Simulation summary

monoclinic Fe<sub>2</sub>Pt<sub>4</sub>Pd<sub>3</sub>(100) surface in C2/m, #12, 8.2 Å thick | r2SCAN (remark: doubtful: it includes the strain energy of another functional's geometry) | surface energy: 1.88 J/m²
CaIrSn3 in I4mm, (100) surface, 4.7 Å film | r2SCAN+SOC | surface energy: 0.66 J/m²
tetragonal Mn<sub>2</sub>Al(110) surface in I4/mmm, #139, 9.7 Å thick | r2SCAN | surface energy: 2.49 J/m²
monoclinic In<sub>2</sub>GaAlSe<sub>6</sub>(001) surface in C2/c, #15, 10.5 Å thick | r2SCAN+D4+SOC (remark: doubtful: it includes the strain energy of another functional's geometry) | surface energy: 0.45 J/m²